DFT-PBEsol run on KBe2BO3F2 in R32, -1.6% uniaxial strain along [11-20] finished: mean electron effective mass = 0.58 electron masses
GW (G0W0@PBE) run on InAl2N3 in P3m1 finished: calculated band gap = 2.08 eV